First-principles data

Crystal & Case & Method & Remark & Result \\
\hline
amorphous In-Zn mixed oxide with a molar In-to-Zn ratio of 1:5 & Zn atom (bonded to 4 O; 2.44 Å from the defect) at an O vacancy holding two H (charge 0; as two H on metals; the missing O was bonded to 4 Zn; nearest metals Zn at 1.9 Å, Zn at 1.9 Å, Zn at 2.3 Å, Zn at 2.4 Å and Zn at 3.1 Å) & HSE06 on r2SCAN geometries & such values missed their lab check; a learned potential made the glass & ⁶⁷Zn quadrupolar coupling constant C_Q 27.1 MHz \\
amorphous Ga-Zn mixed oxide with a molar Ga-to-Zn ratio of 1:5 & Zn atom (bonded to 4 O; to 5 O without the defect; 3.20 Å from the defect) at an O vacancy holding two H (charge 0; as two H on metals; the missing O was bonded to 1 Ga and 3 Zn; nearest metals Ga at 1.8 Å, Zn at 2.0 Å, Zn at 2.7 Å, Zn at 2.8 Å and Zn at 3.1 Å) & HSE06 on r2SCAN geometries & such values missed their lab check; a learned potential made the glass & ⁶⁷Zn quadrupolar coupling constant C_Q -17.7 MHz \\
amorphous Ga-Zn mixed oxide with a molar Ga-to-Zn ratio of 1:2 & Zn atom (bonded to 5 O; 2.42 Å from the defect) at an O vacancy holding one H (charge -1; as H on metal; the missing O was bonded to 1 Ga and 3 Zn; nearest metals Zn at 1.7 Å, Ga at 1.9 Å, Zn at 1.9 Å, Zn at 2.0 Å and Zn at 3.5 Å) & LAK on r2SCAN geometries & such values missed their lab check; a learned potential made the glass; it may ionize in a larger cell; metals trap two of the electrons, and in HSE06 such forms are almost never as stable as charge +1 & ⁶⁷Zn quadrupolar coupling constant C_Q 15.5 MHz \\
amorphous Ga-Zn mixed oxide with a molar Ga-to-Zn ratio of 1:1 & Zn atom (neighbours O at 1.91, 2.00 and 2.12 Å; H at 1.58 Å; nearest metal Zn at 2.92 Å; 1.58 Å from the defect) at an O vacancy with one H 2.2 Å away (charge -1; as H on metal; the missing O was bonded to 1 Ga and 3 Zn; the metals nearest to the vacant site are Zn at 1.5 Å, Zn at 1.9 Å, Zn at 2.1 Å, Ga at 2.3 Å and Ga at 3.4 Å) & LAK on r2SCAN geometries & such values missed their lab check; a learned potential made the glass; the structure isn't a minimum in HSE06; metals trap two of the electrons & ⁶⁷Zn quadrupolar coupling constant C_Q 27.6 MHz; EFG asymmetry parameter η 0.76 \\
a-InGaZnO (In:Ga:Zn = 1:3:6) & Zn atom (bonded to 4 O at 1.92 to 2.02 Å), defect-free, quenched sample 7 & r2SCAN & such values missed their lab check; a learned potential made the glass & ⁶⁷Zn quadrupolar coupling constant C_Q 9.2 MHz; EFG asymmetry parameter η 0.70 \\
a-InGaZnO (In:Ga:Zn = 2:1:3) & Zn atom (bonded to 4 O; 3.65 Å from the defect) at interstitial H (charge -1; as H on metal; nearest metals Zn at 1.7 Å, Zn at 1.7 Å, Zn at 2.5 Å, Zn at 2.7 Å and In at 3.0 Å) & LAK on r2SCAN geometries & such values missed their lab check; a learned potential made the glass; usually not the lowest form at this charge; includes a lasting rearrangement of the glass & ⁶⁷Zn quadrupolar coupling constant C_Q 37.1 MHz \\
amorphous In-Zn mixed oxide with a molar In-to-Zn ratio of 2:1 & Zn atom (bonded to 5 O; 3.89 Å from the defect) at an O vacancy holding two H (charge +2; as one H on metal and a hydroxyl; the missing O was bonded to 4 In; nearest metals In at 1.9 Å, In at 2.0 Å, In at 2.4 Å, In at 2.6 Å and In at 3.3 Å) & r2SCAN & such values missed their lab check; a learned potential made the glass; includes a lasting rearrangement of the glass & ⁶⁷Zn quadrupolar coupling constant C_Q 23.0 MHz; EFG asymmetry parameter η 0.65 \\